1. amorphous In-Si-Sn-O (cation ratio In:Si:Sn = 88:6:6): r2SCAN+rVV10 (remark: a learned potential made the glass) harmonic heat capacity (100 K) 0.167 J/(g K), harmonic heat capacity (150 K) 0.241 J/(g K), harmonic heat capacity (200 K) 0.298 J/(g K), harmonic heat capacity (250 K) 0.339 J/(g K), harmonic heat capacity (300 K) 0.369 J/(g K), harmonic heat capacity (400 K) 0.407 J/(g K)